Computed values

With PBEsol, we obtain for monoclinic Ga$_2$AlAs$_3$ (No. 8) an E$_{form}$ of -0.35 eV per atom.
With PBE, we obtain for rhombohedral MgRuAs$_2$ (No. 160) a DOS near E$_F$ (about ±0.2 eV) of 0.918 states/eV per atom and a mean Fermi velocity ⟨v$_F$⟩ of 3.299 10⁵ m/s.
With LDA, we obtain for Fe2SeTe (P4mm) (-1.2% biaxial strain in the (001) plane) a DOS near E$_F$ (about ±0.2 eV) of 0.870 states/eV per atom, a mean Fermi velocity ⟨v$_F$⟩ of 2.471 10⁵ m/s, a spin polarisation near the Fermi level of -18.77 %, a maximum local spin moment of 1.643 Bohr magnetons, a ΔE vs. the undeformed cell of 2.646 meV per atom and an average of the two in-plane principal stresses (tension taken as positive) of -2.263 GPa.
With PBEsol, we obtain for rhombohedral ordered Cd$_{0.75}$Zn$_{0.25}$S$_{0.75}$Se$_{0.25}$ (No. 160) (remark: without LO-TO splitting) a maximum zone-center phonon frequency (no LO-TO splitting) of 288 cm-1.